Simulation summary

Task: estimate the DFT-r2SCAN result for GaMo₂B₂ (P4/mbm, No. 127).
Answer: calculated density 8.60 g cm⁻³, E_hull (compound itself excluded from the hull) 160 meV atom⁻¹, atomisation energy per atom 5.55 eV atom⁻¹ and D(EF) 0.50 per eV per atom